First-principles data

Q: What does PBEsol give for ordered Sn₀.₅Ge₁.₅C in P3m1 (+0.8% equibiaxial strain in (0001))?
A: The D(E) averaged from about 0.2 eV below to about 0.2 eV above EF is 0.130 states/eV per atom, the strain energy Es is 1.361 meV per atom and the mean in-plane stress σ∥ (positive = tensile) is 1.690 GPa.

Q: What does optB88-vdW give for tin vanadium sulfide (SnVS₄) in R3m?
A: The D(E) averaged from about 0.2 eV below to about 0.2 eV above EF is 0.435 states/eV per atom, the DOS spin polarization near EF is -26.36 % and the largest local spin magnetic moment μ_spin is 1.031 Bohr magnetons.

Task: estimate the HSE06 result for intermetallic ScPd₂Cu in I4/mmm.
Answer: D(E) averaged from about 0.2 eV below to about 0.2 eV above EF 0.254 states/eV per atom and average Fermi velocity 8.263 10⁵ m/s

Task: estimate the PBEsol result for CdB in R-3m.
Answer: D(E) averaged from about 0.2 eV below to about 0.2 eV above EF 0.272 states/eV per atom, average Fermi velocity 9.277 10⁵ m/s, direction-averaged Drude plasma frequency 8.238 eV, ħω_p,ab 8.508 eV, c-axis Drude plasma frequency 7.670 eV and ρ0λ averaged over transport directions 9.056 10⁻¹⁶ Ω m²

Task: estimate the HSE06+D3(BJ) result for TaMoCSe₂ in P3m1.
Answer: D(E) averaged from about 0.2 eV below to about 0.2 eV above EF 0.274 states/eV per atom, G_VRH 68.39 GPa, isotropic Young's modulus in the Voigt–Reuss–Hill (VRH) scheme 166.0 GPa, stiffness matrix element C11 271.1 GPa, stiffness matrix element C12 76.65 GPa and stiffness matrix element C13 36.35 GPa

Q: What does LDA give for NbWSSe3 in P3m1 (-1.6% biaxial strain in the (0001) plane)?
A: The D(E) averaged from about 0.2 eV below to about 0.2 eV above EF is 0.501 states/eV per atom.

Q: What does HSE06 give for LaAu2ZnAl in I-4m2?
A: The D(E) averaged from about 0.2 eV below to about 0.2 eV above EF is 0.579 states/eV per atom.

Q: What does LDA give for hafnium tantalum niobium carbide (HfTaNbC₂) in Imm2 (+1% equibiaxial strain in (001))?
A: The D(E) averaged from about 0.2 eV below to about 0.2 eV above EF is 0.322 states/eV per atom.

Task: estimate the r²SCAN+D3(BJ) result for Ir2CuAl in Fm-3m.
Answer: D(E) averaged from about 0.2 eV below to about 0.2 eV above EF 0.888 states/eV per atom and average Fermi velocity 4.090 10⁵ m/s

Task: estimate the HSE06 result for Zr7Cr in Cmmm.
Answer: D(E) averaged from about 0.2 eV below to about 0.2 eV above EF 0.873 states/eV per atom

Q: What does PBEsol give for intermetallic ScZrAuZn in P4mm?
A: The D(E) averaged from about 0.2 eV below to about 0.2 eV above EF is 0.947 states/eV per atom, the average Fermi velocity is 2.448 10⁵ m/s, the G_VRH is 28.79 GPa, the isotropic Young's modulus in the Voigt–Reuss–Hill (VRH) scheme is 79.63 GPa, the stiffness matrix element C11 is 128.9 GPa and the stiffness matrix element C12 is 101.3 GPa.

Q: What does TM give for intermetallic RuRhPtAl₃ in Amm2 (-1.5% equibiaxial strain in (001))?
A: The D(E) averaged from about 0.2 eV below to about 0.2 eV above EF is 0.209 states/eV per atom.